Relaxed structures from a DFT study of these cases:
- an In vacancy with added 2 H near the interface of amorphous Al2O3 on bixbyite In2O3(001)
- an In vacancy near the interface of amorphous Al2O3 on bixbyite In2O3(001)

They can include metastable forms and reference structures, such as a clean host or a free molecule. Learned potentials proposed many of the starting structures, and made any amorphous part.

A periodic cell (Al44H2In47O138, net moment 1 μB), relaxed in r2SCAN:
231
Lattice="10.1571 0 0 0 10.1571 0 0 0 26.5713" pbc="T T T"
O 6.678 4.106 0.061
O 2.102 4.52 0.146
O 3.894 9.347 0.32
In 0.175 4.937 1.001
In 2.626 7.717 0.962
In 0.208 9.789 1.061
In 7.945 2.702 1.164
In 2.746 2.764 1.182
In 5.302 5.404 1.174
In 7.62 7.712 1.172
In 5.26 0.499 1.292
O 9.324 1.224 2.076
O 1.211 6.404 2.108
O 6.328 9.073 2.129
O 4.251 3.976 2.194
O 3.996 6.749 2.302
O 1.722 9.137 2.4
O 3.664 1.307 2.542
O 8.81 4.149 2.471
O 6.761 6.287 2.485
O 9.088 8.644 2.456
O 6.522 1.718 2.59
O 1.401 3.622 2.591
In 7.849 0.116 3.342
In 2.682 5.215 3.312
In 10.018 2.687 3.685
In 0.5 7.742 3.652
In 5.519 7.728 3.665
In 4.945 2.659 3.767
In 2.669 0.147 3.999
In 7.814 5.223 4.042
O 4.013 8.719 4.727
O 1.377 1.723 4.827
O 6.476 3.67 4.807
O 9.115 6.811 4.755
O 6.795 9.186 4.831
O 8.773 1.282 4.858
O 3.681 4.126 4.886
O 1.748 6.346 4.854
O 9.246 4.032 5.246
O 6.341 6.434 5.204
O 1.258 9.119 5.19
O 4.119 1.33 5.266
In 0.173 0.506 6.24
In 2.72 2.706 6.245
In 7.803 2.711 6.247
In 5.255 4.904 6.237
In 0.17 5.591 6.229
In 2.687 7.794 6.211
In 7.777 7.797 6.199
In 5.253 9.974 6.219
O 6.362 1.38 7.175
O 4.132 6.465 7.153
O 9.198 9.138 7.163
O 1.301 4.058 7.253
O 8.733 6.361 7.465
O 3.655 9.229 7.524
O 1.75 1.287 7.572
O 6.821 4.147 7.55
O 1.353 6.833 7.615
O 6.427 8.763 7.608
O 9.147 1.767 7.657
O 4.052 3.681 7.665
In 7.769 0.183 8.426
In 2.735 5.298 8.399
In 0.548 2.696 8.781
In 5.596 2.731 8.818
In 4.864 7.83 8.767
In 9.959 7.784 8.787
In 2.709 0.185 9.13
In 7.735 5.354 9.072
O 9.158 3.723 9.844
O 6.382 6.868 9.832
O 6.833 1.34 9.943
O 3.641 6.398 9.939
O 1.355 8.796 9.856
O 8.752 9.263 9.929
O 4.029 1.763 9.956
O 1.821 4.167 10.036
O 9.146 6.461 10.215
O 1.282 1.42 10.343
O 6.413 4.103 10.295
O 4.098 9.169 10.319
H 9.552 4.378 10.456
H 1.398 4.798 10.648
In 5.232 0.526 11.344
In 5.278 5.635 11.307
In 2.67 7.817 11.322
In 7.802 7.755 11.28
In 0.141 10.012 11.3
In 7.799 2.76 11.363
In 2.7 2.639 11.475
O 4.2 4.041 12.198
O 6.343 9.127 12.197
O 9.217 1.36 12.346
O 1.347 6.465 12.334
O 6.438 1.787 12.639
O 6.844 6.365 12.599
O 9.134 8.757 12.636
O 1.702 9.267 12.634
O 8.725 4.018 12.726
O 4.085 6.901 12.674
O 3.701 1.278 12.879
O 1.636 3.506 13.037
In 7.733 0.133 13.41
In 2.741 5.292 13.397
In 4.969 2.787 13.841
In 0.437 7.692 13.75
In 10.04 2.797 13.886
In 5.545 7.784 13.903
In 7.953 5.307 14.138
In 2.542 0.088 14.288
O 4.122 4.53 14.888
O 8.973 6.982 14.89
O 6.985 9.003 14.864
O 6.731 3.611 15.04
O 4.16 9.092 15.014
O 1.052 1.41 15.122
O 8.674 1.124 15.198
O 5.797 1.326 15.215
O 2.107 6.277 15.27
O 6.262 6.279 15.278
O 9.368 4.139 15.426
O 1.109 8.89 15.431
Al 7.283 2.058 15.769
Al 7.949 8.031 15.904
Al 4.763 0.226 16.062
Al 10.104 0.177 16.085
Al 5.868 4.774 16.082
O 3.338 1.229 16.337
Al 3.1 5.012 16.311
O 1.68 3.914 16.457
Al 1.688 7.389 16.626
Al 1.875 2.11 16.747
Al 0.11 4.801 16.756
O 9.101 9.035 16.896
O 4.618 4.109 17.189
O 7.378 4.9 17.334
O 0.186 6.524 17.271
O 6.999 7.679 17.365
O 0.572 1.1 17.549
O 5.613 10.023 17.535
O 7.343 2.107 17.552
O 3.048 6.288 17.602
O 1.41 8.58 17.992
Al 7.376 6.312 18.345
Al 9.809 8.1 18.308
Al 7.979 3.567 18.362
O 9.77 3.993 18.379
Al 5.838 8.48 18.464
O 2.383 2.794 18.555
Al 4.106 3.219 18.588
Al 6.538 0.891 18.693
O 4.174 8.247 18.987
O 5.882 6.485 19.24
Al 0.699 0.696 19.271
Al 3.817 6.421 19.277
Al 2.546 8.748 19.29
O 5 1.848 19.403
O 8.7 6.93 19.411
Al 1.05 3.574 19.471
O 6.803 9.442 19.577
O 9.705 9.492 19.625
O 6.904 3.938 19.714
O 4.161 4.568 19.724
O 2.397 0.271 19.789
O 7.696 1.452 20.058
O 2.177 7.247 20.127
O 0.244 2.159 20.22
Al 5.858 5.262 20.596
Al 8.203 9.854 20.644
O 1.766 4.692 20.66
Al 3.897 1 20.754
Al 6.457 2.558 20.889
O 4.349 6.323 21.219
Al 8.439 6.789 21.206
Al 1.493 6.299 21.427
O 3.057 2.408 21.545
Al 3.575 4.212 21.481
Al 9.241 2.271 21.608
O 5.518 1.19 21.723
O 5.394 3.91 21.786
O 7.166 5.731 21.752
O 7.85 8.387 21.785
O 3.697 9.475 21.773
O 9.933 6.141 21.945
O 9.107 0.535 22.05
O 7.734 2.995 22.081
Al 3.937 7.721 22.17
O 0.152 3.361 22.61
O 2.301 7.283 22.74
Al 1.852 2.781 22.905
O 1.445 0.905 22.979
Al 6.814 4.209 23.068
O 2.787 4.444 23.079
Al 2.901 10.12 23.195
Al 6.952 8.313 23.329
Al 10.107 0.036 23.403
Al 9.856 4.955 23.365
Al 5.691 1.151 23.452
O 5.203 7.811 23.478
O 0.047 8.522 23.945
O 6.88 10.014 24
O 4.088 0.856 24.139
O 6.159 2.689 24.136
O 8.3 4.692 24.126
O 5.899 5.323 24.248
O 0.828 5.792 24.49
O 7.852 7.316 24.451
Al 1.699 7.586 24.47
O 2.514 9.217 24.614
O 1.714 2.974 24.686
O 9.468 1.012 24.808
Al 2.442 4.754 24.929
Al 4.889 6.65 24.858
O 3.16 6.653 25.255
Al 7.884 0.373 25.389
Al 7.412 5.686 25.357
Al 9.379 7.741 25.384
Al 0.484 2.151 25.595
O 4.27 4.379 25.587
Al 3.225 0.355 25.741
Al 5.504 3.015 25.722
O 6.005 6.791 26.295
O 0.863 7.986 26.284
O 8.559 9.147 26.312
O 6.871 1.333 26.433
O 1.601 1.049 26.543
O 4.261 1.874 26.473
O 8.78 6.309 26.534
O 9.654 3.2 26.553

A periodic cell (Al44H2In47O138, charge +2, net moment 1 μB), relaxed in r2SCAN:
231
Lattice="10.1571 0 0 0 10.1571 0 0 0 26.5713" pbc="T T T"
O 6.591 4.002 0.119
O 1.987 4.551 0.195
O 3.886 9.398 0.323
In 2.666 7.708 0.904
In 0.111 4.942 1
In 7.901 2.657 1.125
In 2.729 2.798 1.148
In 7.609 7.699 1.116
In 0.227 9.777 1.054
In 5.287 0.52 1.231
In 5.314 5.378 1.155
O 9.33 1.195 2.086
O 1.186 6.403 2.132
O 6.327 9.059 2.112
O 4.213 4 2.211
O 4.004 6.753 2.284
O 1.728 9.117 2.406
O 3.665 1.315 2.509
O 8.783 4.118 2.473
O 6.776 6.285 2.491
O 9.077 8.603 2.469
O 6.513 1.695 2.614
O 1.402 3.598 2.624
In 7.84 0.086 3.289
In 2.659 5.217 3.261
In 10 2.665 3.627
In 0.495 7.734 3.637
In 5.525 7.716 3.607
In 4.92 2.648 3.713
In 2.669 0.145 3.938
In 7.811 5.203 4.016
O 4.034 8.712 4.71
O 8.755 1.26 4.833
O 1.364 1.712 4.809
O 6.45 3.659 4.778
O 6.809 9.169 4.837
O 3.652 4.129 4.887
O 1.756 6.332 4.87
O 9.132 6.783 4.857
O 6.352 6.424 5.222
O 1.272 9.107 5.202
O 4.097 1.328 5.258
O 9.227 4.018 5.265
In 2.723 7.778 6.147
In 5.249 9.959 6.142
In 0.17 0.522 6.162
In 2.691 2.706 6.197
In 7.778 2.662 6.163
In 5.223 4.879 6.16
In 0.195 5.559 6.207
In 7.763 7.765 6.18
O 9.189 9.15 7.111
O 6.34 1.34 7.162
O 4.159 6.444 7.173
O 1.292 4.066 7.256
O 6.782 4.101 7.477
O 3.675 9.21 7.51
O 1.701 1.315 7.579
O 9.109 1.704 7.618
O 1.41 6.83 7.618
O 6.455 8.739 7.606
O 4.03 3.663 7.66
O 8.827 6.403 7.717
In 7.765 0.156 8.379
In 2.756 5.27 8.377
In 10.078 7.929 8.586
In 5.588 2.683 8.722
In 4.926 7.8 8.695
In 0.436 2.725 8.754
In 2.727 0.228 9.039
In 7.723 5.158 8.995
O 9.082 3.765 9.76
O 6.547 6.804 9.835
O 1.382 8.803 9.847
O 6.854 1.282 9.926
O 4.018 1.79 9.931
O 3.693 6.431 9.947
O 8.765 9.049 9.901
O 1.801 4.145 10.013
O 4.186 9.221 10.237
O 6.318 4.057 10.265
O 1.251 1.407 10.361
H 1.12 4.707 10.448
In 7.871 2.805 11.246
O 0.198 6.068 11.218
In 2.816 7.966 11.234
In 5.231 0.623 11.293
In 5.263 5.602 11.268
In 7.608 7.9 11.329
In 0.134 9.989 11.302
In 2.679 2.687 11.368
O 4.088 4.111 12.216
O 1.013 6.421 12.213
O 9.174 1.348 12.343
O 6.211 9.195 12.255
O 6.42 1.879 12.583
O 6.745 6.43 12.606
O 9.062 8.757 12.61
O 1.696 9.139 12.61
O 3.972 6.932 12.675
O 8.62 4.056 12.752
O 3.575 1.374 12.869
O 1.547 3.563 13.126
In 7.641 0.193 13.42
In 2.772 5.4 13.482
In 4.959 2.804 13.836
H 2.007 3.074 13.834
In 0.33 7.814 13.903
In 9.783 2.79 13.952
In 5.457 7.796 13.989
In 7.845 5.35 14.16
In 2.463 0.147 14.286
O 3.807 4.304 14.883
O 8.843 7.021 14.916
O 6.945 9.016 14.866
O 1.845 6.622 14.977
O 4.079 9.097 15.002
O 1.014 1.652 15.106
O 6.676 3.597 15.099
O 8.608 1.187 15.191
O 5.747 1.282 15.154
O 6.031 6.143 15.254
O 0.902 9.255 15.269
O 9.289 4.215 15.428
Al 7.178 2.031 15.809
Al 7.959 8.146 15.95
Al 4.705 0.215 16.064
Al 10.032 0.307 16.101
O 3.277 1.232 16.272
Al 6.055 4.752 16.297
O 1.612 3.968 16.456
Al 3.215 4.705 16.481
Al 1.753 7.18 16.697
Al 1.841 2.145 16.759
Al 0.021 4.777 16.805
O 9.089 9.11 16.931
O 4.715 3.976 17.206
O 0.181 6.495 17.253
O 7.001 7.617 17.315
O 7.487 4.887 17.407
O 3.08 6.168 17.475
O 5.623 9.999 17.492
O 0.562 1.142 17.562
O 7.309 2.095 17.555
O 1.474 8.531 17.858
Al 9.857 8.142 18.301
O 9.783 3.96 18.415
Al 7.462 6.335 18.393
Al 5.856 8.441 18.433
O 2.423 2.847 18.5
Al 8.014 3.478 18.457
Al 6.527 0.853 18.707
Al 4.167 3.16 18.68
O 4.174 8.186 18.856
O 5.924 6.466 19.207
Al 2.571 8.743 19.216
Al 0.727 0.717 19.299
Al 3.845 6.409 19.315
O 4.992 1.754 19.393
O 8.778 6.985 19.398
Al 1.098 3.586 19.51
O 6.836 9.402 19.534
O 9.764 9.495 19.604
O 2.425 0.255 19.734
O 6.87 3.887 19.704
O 4.197 4.57 19.715
O 7.705 1.438 20.009
O 2.191 7.221 20.022
O 0.288 2.171 20.229
O 1.833 4.715 20.647
Al 5.913 5.267 20.61
Al 8.229 9.852 20.646
Al 3.95 0.968 20.794
Al 6.52 2.545 20.938
O 4.396 6.367 21.175
Al 8.516 6.827 21.22
Al 1.561 6.328 21.408
O 3.103 2.409 21.513
Al 3.636 4.196 21.515
O 5.577 1.192 21.742
Al 9.354 2.278 21.682
O 7.279 5.71 21.657
O 5.452 3.917 21.787
O 7.86 8.402 21.776
O 3.741 9.479 21.755
O 10.014 6.171 21.92
O 9.168 0.531 22.022
O 7.816 2.979 22.079
Al 4.024 7.724 22.222
O 0.254 3.394 22.594
O 2.365 7.304 22.703
O 1.484 0.928 22.945
Al 1.931 2.79 22.95
Al 6.928 4.205 23.09
O 2.852 4.437 23.096
Al 2.932 10.129 23.186
Al 6.946 8.297 23.348
Al 0.003 0.031 23.399
Al 9.964 4.986 23.354
Al 5.73 1.16 23.492
O 5.229 7.751 23.516
O 0.125 8.523 23.918
O 6.905 10.008 23.992
O 4.098 0.898 24.11
O 8.438 4.679 24.113
O 6.121 5.382 24.136
O 6.181 2.712 24.155
O 7.968 7.36 24.407
O 0.897 5.84 24.476
Al 1.76 7.616 24.455
O 2.529 9.262 24.605
O 1.728 2.994 24.717
O 9.494 1.004 24.779
Al 4.875 6.36 24.895
Al 2.453 4.786 25.029
Al 7.507 5.776 25.236
O 3.16 6.745 25.305
Al 7.931 0.319 25.387
Al 9.467 7.745 25.375
Al 0.475 2.163 25.606
Al 5.357 3.207 25.63
O 4.248 4.591 25.582
Al 3.228 0.4 25.735
O 6.077 6.737 26.269
O 0.901 8.018 26.292
O 8.63 9.112 26.307
O 4.253 1.942 26.423
O 1.598 1.065 26.548
O 6.943 1.158 26.51
O 8.821 6.308 26.505
O 9.612 3.169 26.564

A periodic cell (Al44H2In47O138, charge +2, net moment 1 μB), relaxed in r2SCAN:
231
Lattice="10.1571 0 0 0 10.1571 0 0 0 26.5713" pbc="T T T"
O 6.597 4.006 0.114
O 1.989 4.545 0.193
O 3.894 9.398 0.32
In 2.672 7.709 0.9
In 0.116 4.942 1.002
In 7.907 2.661 1.128
In 7.617 7.703 1.122
In 0.233 9.779 1.058
In 5.295 0.519 1.234
In 2.736 2.795 1.151
In 5.327 5.383 1.158
O 9.339 1.198 2.098
O 1.194 6.407 2.123
O 6.337 9.062 2.121
O 4.227 3.997 2.197
O 4.015 6.756 2.281
O 1.741 9.119 2.403
O 3.678 1.315 2.509
O 8.79 4.12 2.474
O 6.784 6.287 2.498
O 9.087 8.607 2.471
O 6.53 1.697 2.617
O 1.411 3.602 2.625
In 7.855 0.09 3.3
In 2.672 5.222 3.251
In 10.014 2.666 3.634
In 0.511 7.739 3.637
In 5.535 7.717 3.616
In 4.941 2.654 3.708
In 2.688 0.136 3.941
In 7.82 5.207 4.024
O 4.047 8.705 4.722
O 1.38 1.7 4.798
O 6.466 3.659 4.795
O 6.825 9.173 4.842
O 8.779 1.254 4.864
O 3.676 4.136 4.859
O 1.773 6.341 4.855
O 9.144 6.795 4.86
O 4.13 1.325 5.248
O 6.367 6.43 5.237
O 1.287 9.103 5.208
O 9.235 4.026 5.256
In 0.199 0.52 6.183
In 2.719 2.708 6.161
In 7.812 2.669 6.176
In 5.224 4.884 6.162
In 0.216 5.569 6.191
In 2.73 7.766 6.164
In 7.785 7.786 6.189
In 5.268 9.959 6.151
O 6.384 1.335 7.169
O 1.317 4.057 7.164
O 4.152 6.425 7.197
O 9.213 9.164 7.151
O 1.751 1.3 7.549
O 6.808 4.094 7.493
O 3.693 9.21 7.51
O 4.064 3.647 7.623
O 1.407 6.817 7.62
O 6.471 8.744 7.622
O 9.149 1.774 7.695
O 8.817 6.406 7.714
In 7.798 0.172 8.399
In 2.733 5.223 8.423
In 10.082 7.89 8.642
In 0.58 2.74 8.735
In 5.587 2.67 8.709
In 4.917 7.808 8.694
In 2.736 0.224 9.043
In 7.64 5.248 8.968
O 9.142 3.896 9.837
O 1.382 8.848 9.816
O 6.867 1.315 9.944
O 4.042 1.776 9.923
O 1.79 4.081 9.917
O 6.533 6.841 9.858
O 8.756 9.083 9.924
O 3.712 6.425 9.951
O 6.344 4.08 10.259
O 4.161 9.2 10.253
O 1.254 1.391 10.368
H 9.746 4.386 10.424
O 9.883 6.62 10.912
In 2.744 7.921 11.187
In 5.185 0.602 11.304
In 2.665 2.782 11.288
In 7.772 2.788 11.304
In 5.246 5.621 11.275
In 0.118 10.021 11.296
In 7.64 7.9 11.355
O 0.699 6.647 11.814
O 4.108 4.124 12.245
O 9.142 1.393 12.335
O 6.196 9.19 12.26
O 6.364 1.857 12.61
O 6.712 6.444 12.616
O 1.66 9.107 12.603
O 8.61 4.088 12.711
O 3.908 6.937 12.676
O 9.031 8.841 12.654
O 3.515 1.407 12.845
O 1.532 3.638 13.12
In 7.612 0.197 13.437
In 2.799 5.395 13.529
H 1.994 3.108 13.797
In 4.906 2.783 13.855
In 9.774 2.809 13.929
In 0.297 7.827 13.879
In 5.431 7.806 13.978
In 7.814 5.351 14.153
In 2.438 0.149 14.257
O 3.803 4.294 14.924
O 1.784 6.622 14.93
O 8.811 7.029 14.89
O 6.904 9.022 14.882
O 4.05 9.102 14.989
O 0.992 1.652 15.082
O 6.654 3.599 15.089
O 8.589 1.194 15.185
O 5.724 1.284 15.167
O 6.001 6.148 15.25
O 0.893 9.247 15.27
O 9.263 4.219 15.406
Al 7.16 2.037 15.807
Al 7.934 8.146 15.943
Al 4.681 0.209 16.063
Al 10.014 0.305 16.088
O 3.255 1.236 16.256
Al 6.029 4.754 16.29
O 1.581 3.965 16.439
Al 3.193 4.676 16.522
Al 1.818 2.143 16.739
Al 1.72 7.186 16.669
Al 10.149 4.776 16.79
O 9.069 9.111 16.919
O 4.71 3.973 17.226
O 0.152 6.496 17.227
O 6.988 7.613 17.314
O 7.47 4.885 17.397
O 0.546 1.141 17.549
O 3.046 6.171 17.452
O 5.599 9.995 17.493
O 7.292 2.093 17.553
O 1.452 8.524 17.852
Al 9.835 8.144 18.292
O 9.764 3.961 18.403
Al 7.449 6.33 18.39
Al 5.841 8.438 18.43
O 2.412 2.863 18.482
Al 7.996 3.477 18.453
Al 6.511 0.849 18.703
Al 4.156 3.156 18.692
O 4.156 8.18 18.845
O 5.91 6.463 19.203
Al 2.553 8.739 19.206
Al 0.712 0.717 19.289
Al 3.831 6.411 19.321
O 4.977 1.746 19.394
O 8.767 6.982 19.392
Al 1.082 3.591 19.5
O 6.822 9.399 19.53
O 9.746 9.498 19.594
O 2.41 0.252 19.724
O 6.853 3.886 19.7
O 4.181 4.572 19.719
O 7.69 1.436 20.004
O 2.182 7.219 20.02
O 0.276 2.173 20.218
O 1.817 4.715 20.64
Al 5.903 5.269 20.612
Al 8.216 9.854 20.643
Al 3.942 0.963 20.796
Al 6.513 2.545 20.939
O 4.391 6.373 21.174
Al 8.51 6.828 21.218
Al 1.554 6.327 21.41
O 3.095 2.407 21.506
Al 3.628 4.192 21.514
O 5.571 1.192 21.742
Al 9.349 2.279 21.678
O 7.274 5.709 21.651
O 5.444 3.918 21.786
O 7.853 8.403 21.773
O 3.732 9.48 21.753
O 10.007 6.173 21.92
O 9.163 0.532 22.016
O 7.811 2.981 22.074
Al 4.019 7.726 22.224
O 0.248 3.394 22.589
O 2.36 7.305 22.703
O 1.479 0.927 22.94
Al 1.923 2.789 22.946
Al 6.926 4.205 23.091
O 2.841 4.438 23.088
Al 2.927 10.13 23.186
Al 6.943 8.299 23.35
Al 10.155 0.032 23.395
Al 9.962 4.986 23.354
Al 5.727 1.161 23.492
O 5.226 7.755 23.516
O 0.123 8.525 23.917
O 6.904 10.01 23.994
O 4.094 0.901 24.107
O 8.436 4.679 24.111
O 6.123 5.388 24.132
O 6.181 2.714 24.153
O 7.968 7.362 24.406
O 0.896 5.839 24.475
Al 1.757 7.617 24.457
O 2.529 9.262 24.606
O 1.726 2.992 24.712
O 9.494 1.006 24.776
Al 4.874 6.357 24.896
Al 2.452 4.783 25.027
Al 7.507 5.777 25.237
O 3.159 6.745 25.305
Al 7.932 0.322 25.388
Al 9.466 7.749 25.377
Al 0.477 2.162 25.606
Al 5.358 3.209 25.63
O 4.248 4.59 25.571
Al 3.233 0.4 25.736
O 6.078 6.739 26.268
O 0.903 8.02 26.289
O 8.632 9.117 26.309
O 4.258 1.941 26.421
O 1.601 1.065 26.548
O 6.946 1.162 26.512
O 8.822 6.311 26.505
O 9.615 3.169 26.565

A periodic cell (Al44H2In47O138, charge +3, net moment 2 μB), relaxed in r2SCAN:
231
Lattice="10.1571 0 0 0 10.1571 0 0 0 26.5713" pbc="T T T"
O 6.718 4.112 0.049
O 2.139 4.545 0.149
O 3.92 9.336 0.308
In 0.201 4.948 0.975
In 2.652 7.714 0.95
In 0.237 9.78 1.054
In 7.975 2.704 1.151
In 2.771 2.76 1.152
In 5.328 5.397 1.153
In 7.646 7.706 1.16
In 5.29 0.488 1.269
O 9.35 1.214 2.072
O 1.224 6.405 2.112
O 6.359 9.068 2.128
O 4.279 3.969 2.169
O 4.025 6.745 2.292
O 1.745 9.126 2.404
O 3.696 1.297 2.523
O 8.842 4.148 2.471
O 6.79 6.281 2.495
O 9.112 8.62 2.475
O 6.558 1.706 2.578
O 1.434 3.613 2.574
In 7.877 0.104 3.316
In 2.706 5.212 3.263
In 10.049 2.685 3.643
In 5.556 7.713 3.638
In 4.973 2.647 3.718
In 0.527 7.738 3.652
In 2.703 0.132 3.966
In 7.842 5.211 4.03
O 4.061 8.702 4.721
O 1.404 1.711 4.79
O 6.495 3.656 4.787
O 3.704 4.127 4.844
O 1.788 6.34 4.843
O 6.843 9.173 4.839
O 8.808 1.267 4.851
O 9.16 6.798 4.856
O 4.153 1.323 5.248
O 6.389 6.427 5.236
O 1.302 9.106 5.208
O 9.26 4.03 5.25
In 0.217 0.525 6.192
In 2.744 2.707 6.172
In 7.835 2.673 6.184
In 5.248 4.883 6.169
In 0.231 5.572 6.204
In 2.747 7.762 6.173
In 7.805 7.787 6.201
In 5.287 9.958 6.165
O 6.407 1.338 7.165
O 1.338 4.057 7.159
O 4.168 6.424 7.19
O 9.231 9.165 7.152
O 1.77 1.299 7.543
O 6.83 4.097 7.489
O 3.706 9.209 7.507
O 4.087 3.648 7.615
O 1.421 6.818 7.617
O 6.484 8.745 7.621
O 9.17 1.774 7.686
O 8.833 6.405 7.709
In 7.814 0.172 8.407
In 2.75 5.222 8.429
In 0.595 2.742 8.738
In 5.605 2.669 8.715
In 4.931 7.807 8.701
In 10.096 7.887 8.652
In 2.747 0.221 9.046
In 7.656 5.248 8.975
O 9.155 3.893 9.835
O 1.394 8.848 9.825
O 6.881 1.316 9.943
O 4.054 1.772 9.916
O 1.807 4.076 9.914
O 3.724 6.427 9.946
O 6.547 6.841 9.852
O 8.767 9.081 9.927
O 6.357 4.078 10.256
O 4.17 9.199 10.253
O 1.26 1.385 10.36
H 9.753 4.381 10.43
O 9.889 6.622 10.889
In 2.754 7.925 11.193
In 5.194 0.601 11.307
In 2.673 2.766 11.286
In 7.783 2.788 11.312
In 5.255 5.617 11.273
In 0.121 10.024 11.302
In 7.646 7.898 11.359
O 0.704 6.646 11.792
O 4.109 4.115 12.228
O 9.146 1.387 12.34
O 6.203 9.187 12.259
O 6.368 1.858 12.609
O 6.721 6.435 12.609
O 1.653 9.106 12.625
O 8.63 4.08 12.718
O 3.913 6.935 12.668
O 9.038 8.841 12.661
O 3.526 1.392 12.847
O 1.537 3.596 13.121
In 7.609 0.197 13.445
In 2.791 5.379 13.49
H 2.023 3.076 13.788
In 4.909 2.779 13.858
In 9.784 2.788 13.945
In 0.292 7.803 13.865
In 5.436 7.799 13.974
In 7.821 5.34 14.154
In 2.456 0.117 14.265
O 3.813 4.317 14.904
O 1.756 6.568 14.892
O 8.803 7.03 14.886
O 6.896 9.021 14.884
O 4.057 9.089 15.007
O 0.991 1.56 15.078
O 6.652 3.595 15.087
O 8.601 1.175 15.194
O 5.736 1.281 15.168
O 6.013 6.156 15.243
O 9.268 4.207 15.415
O 0.984 9.104 15.386
Al 7.174 2.035 15.809
Al 7.92 8.138 15.946
Al 4.69 0.211 16.066
Al 10.046 0.258 16.103
O 3.267 1.242 16.261
Al 6.004 4.756 16.27
O 1.586 3.955 16.429
Al 3.163 4.752 16.478
Al 1.666 7.33 16.582
Al 1.824 2.139 16.746
Al 0.01 4.806 16.779
O 9.059 9.104 16.921
O 4.667 4.021 17.212
O 0.142 6.536 17.206
O 6.969 7.63 17.324
O 7.439 4.896 17.384
O 3.006 6.248 17.41
O 0.543 1.141 17.55
O 5.587 10.005 17.509
O 7.282 2.109 17.558
O 1.415 8.558 17.906
Al 9.816 8.136 18.306
Al 7.984 3.506 18.439
O 9.756 3.988 18.395
Al 7.418 6.332 18.382
Al 5.822 8.448 18.448
O 2.386 2.853 18.494
Al 6.501 0.864 18.704
Al 4.125 3.176 18.662
O 4.136 8.199 18.876
O 5.891 6.487 19.215
Al 2.529 8.748 19.234
Al 0.693 0.719 19.288
Al 3.786 6.423 19.287
O 4.969 1.788 19.394
O 8.736 6.963 19.405
Al 1.054 3.591 19.491
O 6.801 9.416 19.548
O 9.719 9.505 19.606
O 2.393 0.267 19.742
O 6.855 3.93 19.706
O 4.145 4.589 19.7
O 7.676 1.455 20.012
O 2.156 7.217 20.037
O 0.248 2.179 20.223
Al 5.863 5.289 20.607
Al 8.203 9.866 20.639
O 1.783 4.705 20.654
Al 3.907 0.978 20.777
Al 6.479 2.562 20.915
O 4.356 6.365 21.178
Al 8.464 6.811 21.221
Al 1.504 6.317 21.41
O 3.063 2.411 21.512
Al 3.584 4.207 21.491
O 5.54 1.195 21.721
Al 9.295 2.291 21.665
O 7.185 5.747 21.726
O 3.702 9.482 21.748
O 5.4 3.926 21.776
O 7.864 8.408 21.775
O 9.954 6.149 21.934
O 9.125 0.548 22.032
O 7.769 3.017 22.061
Al 3.969 7.734 22.185
O 0.198 3.379 22.626
O 2.318 7.301 22.701
Al 1.89 2.78 22.928
O 1.46 0.91 22.961
Al 6.837 4.214 23.079
O 2.819 4.439 23.081
Al 2.908 10.116 23.19
Al 6.979 8.326 23.335
Al 10.123 0.035 23.395
Al 9.886 4.972 23.372
Al 5.709 1.15 23.457
O 5.232 7.822 23.471
O 0.07 8.523 23.933
O 6.905 10.023 23.998
O 4.097 0.86 24.118
O 6.183 2.696 24.118
O 8.326 4.698 24.114
O 5.925 5.333 24.244
O 7.88 7.32 24.444
O 0.862 5.804 24.482
Al 1.722 7.582 24.457
O 2.538 9.209 24.602
O 1.752 2.974 24.701
O 9.49 1.018 24.793
Al 2.482 4.765 24.934
Al 4.924 6.663 24.858
O 3.192 6.649 25.225
Al 7.912 0.38 25.387
Al 7.44 5.686 25.355
Al 9.406 7.747 25.38
Al 0.51 2.147 25.594
O 4.307 4.375 25.595
Al 3.247 0.349 25.733
Al 5.545 3.004 25.72
O 6.039 6.798 26.296
O 0.891 7.988 26.28
O 8.588 9.154 26.317
O 6.889 1.347 26.417
O 1.625 1.04 26.539
O 4.287 1.864 26.456
O 8.81 6.311 26.527
O 9.685 3.2 26.552
